First-principles data

Q: What does LAK on r2SCAN geometries give for an O atom (bonded to 2 In and 1 Ga at 1.85 to 2.24 Å) in amorphous In-Ga-Zn oxide (In:Ga:Zn = 2:2:1) (defect-free, quenched sample 1) (remark: such values missed their lab check; a learned potential made the glass)?
A: The nuclear quadrupole coupling constant C_Q of ¹⁷O is 4.61 MHz.

Q: What does r2SCAN with semicore states give for an O atom (bonded to 3 In at 2.04 to 2.10 Å) in amorphous InGaZnO4 (defect-free, quenched sample 4) (remark: such values missed their lab check; a learned potential made the glass)?
A: The nuclear quadrupole coupling constant C_Q of ¹⁷O is 5.02 MHz.

Task: estimate the HSE06 on r2SCAN geometries result for an O atom (bonded to 2 In and 1 Ga; 1.69 Å from the defect) at interstitial H (charge +1; as a hydroxyl; nearest metals Zn at 2.4 Å, Ga at 2.4 Å, In at 2.4 Å, Ga at 2.8 Å and In at 2.8 Å) in amorphous InGaZnO_x (In/Ga/Zn molar ratio 1/2/1) (remark: such values missed their lab check; a learned potential made the glass).
Answer: nuclear quadrupole coupling constant C_Q of ¹⁷O 4.84 MHz

Q: What does HSE06 on r2SCAN geometries give for an O atom (neighbours Ga at 1.80 Å (which has 3 O), Zn at 1.91 Å (4 O), Zn at 1.96 Å (4 O); 2.73 Å from the defect) at an O vacancy holding one H (charge -1; as H on metal; the missing O was bonded to 2 In, 1 Ga and 1 Zn; nearest metals Ga at 2.0 Å, In at 2.2 Å, In at 2.2 Å, Zn at 2.3 Å and In at 3.4 Å) in amorphous InGaZnO_x (In/Ga/Zn molar ratio 5/1/3) (remark: such values missed their lab check; a learned potential made the glass; it may ionize in a larger cell; metals trap two of the electrons, and in HSE06 such forms are almost never as stable as charge +1)?
A: The nuclear quadrupole coupling constant C_Q of ¹⁷O is 5.26 MHz and the quadrupolar asymmetry is 0.81.

Task: estimate the LAK on r2SCAN geometries result for an O atom (bonded to 2 In and 1 Ga; 3.92 Å from the defect) at interstitial H (charge +1; as a hydroxyl; nearest metals Zn at 2.4 Å, In at 2.5 Å, Zn at 2.5 Å, In at 2.6 Å and In at 2.6 Å) in amorphous In-Ga-Zn oxide (In:Ga:Zn = 4:2:3) (remark: such values missed their lab check; a learned potential made the glass).
Answer: nuclear quadrupole coupling constant C_Q of ¹⁷O 4.30 MHz

Task: estimate the LAK on r2SCAN geometries result for an O atom (bonded to 1 In and 3 Zn; 2.88 Å from the defect) at interstitial H (charge -1; as H on metal; nearest metals In at 2.0 Å, In at 2.1 Å, Zn at 2.4 Å, Zn at 2.6 Å and Zn at 2.7 Å) in a-InZnO (In:Zn = 1:3) (remark: such values missed their lab check; a learned potential made the glass; usually not the lowest form at this charge).
Answer: nuclear quadrupole coupling constant C_Q of ¹⁷O -2.66 MHz

Task: estimate the r2SCAN with semicore states result for an O atom (bonded to 3 Ga at 1.83 to 2.00 Å) in a-GaZnO (Ga:Zn = 1:1) (no defects, quench #2) (remark: such values missed their lab check; a learned potential made the glass).
Answer: nuclear quadrupole coupling constant C_Q of ¹⁷O -2.62 MHz

Q: What does HSE06 on r2SCAN geometries give for an O atom (neighbours In at 2.05 Å (which has 4 O), Ga at 2.07 Å (5 O), In at 2.14 Å (5 O), In at 2.40 Å (6 O); 3.67 Å from the defect) at an O vacancy holding two H (charge 0; as two H on metals; the missing O was bonded to 4 In; nearest metals In at 1.9 Å, In at 2.4 Å, In at 2.6 Å, In at 3.5 Å and In at 3.6 Å) in amorphous InGaZnO_x (In/Ga/Zn molar ratio 2/1/1) (remark: such values missed their lab check; a learned potential made the glass; includes a lasting rearrangement of the glass)?
A: The nuclear quadrupole coupling constant C_Q of ¹⁷O is -2.73 MHz and the quadrupolar asymmetry is 0.65.

Q: What does HSE06 on r2SCAN geometries give for an O atom (bonded to 3 In; to 4 In without the defect; 2.95 Å from the defect) at interstitial H (charge -1; as H on metal; nearest metals In at 1.9 Å, In at 2.0 Å, In at 2.8 Å, In at 2.8 Å and In at 3.1 Å) in glassy In2O3 (remark: such values missed their lab check; a learned potential made the glass; usually not the lowest form at this charge; includes a lasting rearrangement of the glass)?
A: The nuclear quadrupole coupling constant C_Q of ¹⁷O is 3.71 MHz.

Q: What does LAK on r2SCAN geometries give for an O atom (bonded to 1 Ga and 3 Zn; to 1 Ga and 2 Zn without the defect; 2.36 Å from the defect) at interstitial H (charge +1; as a hydroxyl; nearest metals Zn at 2.4 Å, In at 2.4 Å, Zn at 2.5 Å, Zn at 2.7 Å and Zn at 2.7 Å) in amorphous InGaZnO_x (In/Ga/Zn molar ratio 1/3/2) (remark: such values missed their lab check; a learned potential made the glass)?
A: The nuclear quadrupole coupling constant C_Q of ¹⁷O is -3.34 MHz.

Task: estimate the LAK on r2SCAN geometries result for an O atom (bonded to 2 In and 2 Ga; 3.84 Å from the defect) at an O vacancy holding one H (charge -1; as H on metal; the missing O was bonded to 1 In and 2 Ga; nearest metals Ga at 1.8 Å, Ga at 1.8 Å, In at 2.1 Å, Ga at 3.6 Å and Ga at 3.6 Å) in amorphous InGaZnO_x (In/Ga/Zn molar ratio 2/3/1) (remark: such values missed their lab check; a learned potential made the glass; it may ionize in a larger cell; metals trap two of the electrons, and in HSE06 such forms are almost never as stable as charge +1).
Answer: nuclear quadrupole coupling constant C_Q of ¹⁷O -2.09 MHz

Q: What does HSE06 on r2SCAN geometries give for an O atom (bonded to 1 In and 2 Ga at 1.87 to 2.09 Å) in amorphous InGaZnO_x (In/Ga/Zn molar ratio 1/1/2) (no defects, quench #3) (remark: such values missed their lab check; a learned potential made the glass)?
A: The nuclear quadrupole coupling constant C_Q of ¹⁷O is 3.96 MHz.